Calculations on TaVN2 in #25 (on the lattice of TaNbN2) with r²SCAN yield a mean nearest-neighbour distance of 2.222 Å and a ⟨d⟩ from the V site to its 6 NNs of 2.227 Å.
Calculations on LiGaSb in #186 (on the lattice of LiGaGe) with GGA-PBEsol (remark: doubtful) yield a mean nearest-neighbour distance of 2.564 Å.
With GGA-PBEsol, we obtain for ZnSe (-2.4% uniaxial strain along [001], other dimensions held) a mean nearest-neighbour distance of 2.418 Å, a d_min(Zn–first shell) of 2.418 Å and a distance from Zn to its farthest first-shell neighbor of 2.418 Å.
Calculations on CaO (+3% uniaxial strain along [001], other dimensions held) with GGA-PBEsol yield a mean nearest-neighbour distance of 2.384 Å, a d_min(Ca–first shell) of 2.384 Å and a distance from Ca to its farthest first-shell neighbor of 2.456 Å.
Calculations on TaVC2 in #187 (on the lattice of TaNbC2) with GGA-PBEsol yield a mean nearest-neighbour distance of 2.234 Å and a ⟨d⟩ from the V site to its 6 NNs of 2.211 Å.
Calculations on Ga3Pt in #223 (on the lattice of Ti3Pt) with GGA-PBEsol yield a mean nearest-neighbour distance of 2.564 Å and a ⟨d⟩ from the Ga site to its 14 NNs of 2.895 Å.
Calculations on pyrite-type RhSe2 (on the lattice of OsSe2) with GGA-PBEsol yield a mean nearest-neighbour distance of 2.464 Å and a ⟨d⟩ from the Rh site to its 6 NNs of 2.464 Å.
With GGA-PBEsol, we obtain for Ga2AlAs3 in #119 a mean nearest-neighbour distance of 2.454 Å, an a-axis lattice constant of 4.020 Å, a unit-cell edge length c of 16.91 Å and a ⟨d⟩ from the As site to its 4 NNs of 2.455 Å.
Calculations on HfCu2Al in #225 (on the lattice of TiCu2Al) with GGA-PBEsol yield a mean nearest-neighbour distance of 2.581 Å and a ⟨d⟩ from the Hf site to its 8 NNs of 2.581 Å.
With GGA-PBEsol, we obtain for LiPN2 in I-42d (+2% uniaxial strain along [100], other dimensions held) a mean nearest-neighbour distance of 1.762 Å, a d_min(Li–first shell) of 2.108 Å and a distance from Li to its farthest first-shell neighbor of 2.110 Å.
With r²SCAN, we obtain for CaGaO in #129 (on the lattice of CaGaN) a mean nearest-neighbour distance of 2.230 Å and a mean first-shell distance ⟨R⟩ for the O site of 2.192 Å.
With GGA-PBEsol, we obtain for BeSO4 in I-4 (+2.4% biaxial strain in the (001) plane, other dimensions held) a mean nearest-neighbour distance of 1.506 Å, a d_min(O–first shell) of 1.482 Å and a distance from O to its farthest first-shell neighbor of 1.628 Å.
Calculations on V3Sb in Pm-3n (on the lattice of Nb3Sb) with GGA-PBEsol yield a mean nearest-neighbour distance of 2.695 Å and a ⟨d⟩ from the V site to its 14 NNs of 3.042 Å.
With GGA-PBEsol, we obtain for ordered In0.5Al0.5P in #115 (+1.6% uniaxial strain along [110], other dimensions held) a mean nearest-neighbour distance of 2.433 Å, a d_min(P–first shell) of 2.398 Å and a distance from P to its farthest first-shell neighbor of 2.541 Å.
With GGA-PBEsol, we obtain for TiTaNb2 in #99 (on the lattice of TiTaW2) a mean nearest-neighbour distance of 2.753 Å and a mean first-shell distance ⟨R⟩ for the Nb site of 2.871 Å.
Calculations on 3C-SiC in #216 (+3.6% shear strain between [001] and [110]) with GGA-PBEsol yield a mean nearest-neighbour distance of 1.869 Å, a d_min(Si–first shell) of 1.869 Å and a distance from Si to its farthest first-shell neighbor of 1.907 Å.
Calculations on hcp Cd in #194 (+3% shear strain between [0001] and [11-20]) with GGA-PBEsol yield a mean nearest-neighbour distance of 2.967 Å, a d_min(Cd–first shell) of 2.967 Å and a distance from Cd to its farthest first-shell neighbor of 3.273 Å.
Calculations on GaAl2BN4 in #121 (+1.6% biaxial strain in the (100) plane, other dimensions held) with GGA-PBEsol yield a mean nearest-neighbour distance of 1.740 Å, a d_min(Ga–first shell) of 1.991 Å and a distance from Ga to its farthest first-shell neighbor of 1.991 Å.
Calculations on PtS in #131 (-3% biaxial strain in the (001) plane, other dimensions held) with GGA-PBEsol yield a mean nearest-neighbour distance of 2.265 Å, a d_min(Pt–first shell) of 2.265 Å and a distance from Pt to its farthest first-shell neighbor of 2.265 Å.
With GGA-PBEsol, we obtain for TiVC2 in #123 (on the lattice of TiNbC2) a mean nearest-neighbour distance of 2.187 Å and a ⟨d⟩ from the V site to its 6 NNs of 2.190 Å.
With GGA-PBEsol, we obtain for ScB2 in #191 (on the lattice of YB2) a mean nearest-neighbour distance of 2.156 Å and a ⟨d⟩ from the Sc site to its 12 NNs of 2.687 Å.
With GGA-PBEsol, we obtain for BeZnSe2 in #160 (+1.5% biaxial strain in the (0001) plane, other dimensions held) a mean nearest-neighbour distance of 2.297 Å, a d_min(Zn–first shell) of 2.414 Å and a distance from Zn to its farthest first-shell neighbor of 2.443 Å.
Calculations on TaAl3 in #139 (on the lattice of VAl3) with GGA-PBEsol yield a mean nearest-neighbour distance of 2.644 Å and a ⟨d⟩ from the Ta site to its 12 NNs of 2.737 Å.
Calculations on 2H-Si0.5Ge0.5 (+3.6% biaxial strain in the (0001) plane, other dimensions held) with r²SCAN yield a mean nearest-neighbour distance of 2.438 Å, a d_min(Ge–first shell) of 2.438 Å and a distance from Ge to its farthest first-shell neighbor of 2.464 Å.
Calculations on O3-NaRhO2 in R-3m (+3% biaxial strain in the (0001) plane, other dimensions held) with GGA-PBEsol yield a mean nearest-neighbour distance of 2.179 Å, a d_min(O–first shell) of 2.091 Å and a distance from O to its farthest first-shell neighbor of 2.091 Å.
With GGA-PBEsol, we obtain for WSi in #221 (on the lattice of RuSi) a mean nearest-neighbour distance of 2.520 Å and a ⟨d⟩ from the W site to its 8 NNs of 2.520 Å.
With GGA-PBEsol, we obtain for W3Ta in #131 (on the lattice of W3Mo) a mean nearest-neighbour distance of 2.582 Å and a ⟨d⟩ from the Ta site to its 14 NNs of 2.922 Å.
Calculations on LuPdSb in #216 (on the lattice of LuNiSb) with GGA-PBEsol yield a mean nearest-neighbour distance of 2.678 Å and a ⟨d⟩ from the Pd site to its 8 NNs of 2.678 Å.
With GGA-PBEsol, we obtain for HfPdPb in #216 (on the lattice of HfPdSn) a mean nearest-neighbour distance of 2.718 Å and a ⟨d⟩ from the Pb site to its 4 NNs of 2.718 Å.
Calculations on brucite MgH2O2 (+2.4% shear strain between [11-20] and [1-100]) with r2SCAN+D3(BJ) yield a mean nearest-neighbour distance of 1.184 Å, a d_min(H–first shell) of 0.963 Å and a distance from H to its farthest first-shell neighbor of 0.963 Å.
Calculations on CdCl2 in #166 (+2.4% uniaxial strain along [11-20], other dimensions held) with PBE+D3(BJ) yield a mean nearest-neighbour distance of 2.647 Å, a d_min(Cd–first shell) of 2.647 Å and a distance from Cd to its farthest first-shell neighbor of 2.676 Å.
With r²SCAN, we obtain for Sb2AlNAs2 in #119 (on the lattice of In2AlNAs2) a mean nearest-neighbour distance of 2.291 Å and a ⟨d⟩ from the Sb site to its 2 NNs of 2.183 Å.